DFT results

## rhombohedral NaBiS2 (space group R-3m, no. 166), -1.6% equibiaxial strain in (0001)
DFT-LDA results
electron band mass: 0.22 mₑ